Computed values

[optB88-vdW//rev-vdW-DF2] the reaction SiBrCl3* → SiBrCl2* + Cl* on Si-terminated C49-TiSi2(021) (axes a < c < b) (remark: not checked against measurements): ΔE_rxn (species adsorbed separately) = -1.17 eV